crystal, space group, system, method, remark, surface formation energy [J m⁻²]
NaAu4Cd2, I4/mmm, (111) surface, r2SCAN, -, 0.78
Al₂GeMgN₄ (103), "I4̄2m, No. 121", -, r2SCAN, -, 2.61
Mg₂S₃Zn (110), "Cmc2₁, No. 36", -, r2SCAN, -, 0.56
N₂TlY₃ (0001), "P6₃/mmc, No. 194", -, r2SCAN, -, 1.48
FeNiSb₄ (010), "P2/m, No. 10", -, r2SCAN, -, 0.87
HgMgNd (213̄1), "P6̄2m, No. 189", -, r2SCAN, -, 1.03
Ba₃CoN₃ (0001), "P6₃/m, No. 176", -, r2SCAN, -, 0.50
CsErFeSe₃ (010), "Cmcm, No. 63", -, r2SCAN, -, 0.30
AlGd₃O (221), "Pm3̄m, No. 221", -, r2SCAN, -, 1.22
K6Na3AlSb4, P63/mmc, (10-13) surface, r²SCAN+rVV10, may be polar, 0.44
AlHfRh₂ (213), "I4/mmm, No. 139", -, r2SCAN, -, 2.17
Th3Ga2, P4/mbm, (211) surface, r2SCAN, -, 1.20
lithium metathioborate (211), "I4̄2d, No. 122", -, r2SCAN, -, 0.44
Gd₂Ge₃Zn₆ (202̄1), "P6̄2m, No. 189", -, r2SCAN, -, 1.11
Ru₇W (101̄2), "P6̄m2, No. 187", -, r2SCAN, -, 3.22
Gd2Hf2O7, Fd-3m, (111) surface, r2SCAN, may be polar, 1.62